Crystal, Space group, Method, Remark, Result
CuSiPS, #160, TASK, -, directionally averaged hole effective mass (harmonic mean) 0.577 m₀
YAlO₂S, #99, HSE06, doubtful, directionally averaged hole effective mass (harmonic mean) 0.778 m₀
Sc₂Se₂Te, #71, vdW-DF3-opt2, -, directionally averaged hole effective mass (harmonic mean) 0.220 m₀
ScIn₃AlN₅, #160, BLYP, -, directionally averaged hole effective mass (harmonic mean) 0.523 m₀
Li2Bi2O2SSe, P4mm, r²SCAN+D3(BJ), doubtful, directionally averaged hole effective mass (harmonic mean) 0.789 m₀
Ag₂InGaSe₄, #121, r²SCAN+D3(BJ)-ATM, -, directionally averaged hole effective mass (harmonic mean) 0.140 m₀
BaMg₅P₄, #164, PBEsol, -, directionally averaged hole effective mass (harmonic mean) 0.291 m₀; isotropic shear modulus μ (Hill approximation) 31.88 GPa; VRH Young's modulus 81.13 GPa; elastic stiffness constant C11 102.6 GPa; elastic stiffness constant C12 49.10 GPa
Bi₃SbSe₆, #6, r²SCAN+D3(BJ), -, directionally averaged hole effective mass (harmonic mean) 0.285 m₀; Γ-point frequency of the computational cell's topmost phonon branch 192.8 cm-1; ΔE_mix vs. R3̄m Bi₂Se₃ and R3̄m Sb₂Se₃ 0.722 meV/atom
Mg₂Zn₃S₂Te₃, #44, LDA, -, directionally averaged hole effective mass (harmonic mean) 0.441 m₀
MgCaGe₂P₄, #82, PBEsol, -, directionally averaged hole effective mass (harmonic mean) 0.319 m₀
ordered Si₀.₅Ge₀.₅N, #31, r²SCAN+D3(BJ), -, directionally averaged hole effective mass (harmonic mean) 0.370 m₀; Γ-point frequency of the computational cell's topmost phonon branch 994.9 cm-1; ΔE_mix vs. Pnnm SiN and Pnnm GeN -17.31 meV/atom
RuSn₄P₄, #1, r2SCAN, -, directionally averaged hole effective mass (harmonic mean) 1.002 m₀
ordered SiS₀.₅Se₁.₅, #5, LDA, -, directionally averaged hole effective mass (harmonic mean) 0.817 m₀
Cd₆S₂Te₃Se, #1, r2SCAN, -, directionally averaged hole effective mass (harmonic mean) 0.266 m₀
ZrSn3S6Se2, C2/m, AK13, doubtful, directionally averaged hole effective mass (harmonic mean) 1.057 m₀
Ba₃SiSe₄O, #160, r2SCAN, doubtful: two programs disagree under PBEsol, directionally averaged hole effective mass (harmonic mean) 1.654 m₀
ZnIn2SnO6, R3, v2-sregTM, -, directionally averaged hole effective mass (harmonic mean) 1.971 m₀
LaScCu₂O₄, #164, r2SCAN, doubtful: two programs disagree under PBEsol, directionally averaged hole effective mass (harmonic mean) 1.368 m₀
AlAsO₄, #216, r2SCAN, doubtful, directionally averaged hole effective mass (harmonic mean) 1.784 m₀
CsLiHfBr₄Cl₂, #5, PBEsol, doubtful, directionally averaged hole effective mass (harmonic mean) 5.961 m₀
CsKLi2O2, Cm, PBEsol, doubtful, directionally averaged hole effective mass (harmonic mean) 2.890 m₀
GePbN2O, Cm, HLE17, doubtful, directionally averaged hole effective mass (harmonic mean) 3.133 m₀
BaSe3, P4/mbm, optB86b-vdW, -, directionally averaged hole effective mass (harmonic mean) 0.636 m₀; ΔE relative to P4̄21m 44.50 meV/atom
SrBiF5, C2/c, SOGGA, -, directionally averaged hole effective mass (harmonic mean) 2.209 m₀